r2SCAN gives Li8HfO6 [R-3] (+2.4% biaxial strain in the (0001) plane) a calculated min. direct gap of 6.131 eV.